DFT results

According to PET-OMat-S (machine-learned potential), SiO2 [I41/amd] (pressure: 4 GPa) has an enthalpy relative to the P41212 phase of 113.5 meV per atom.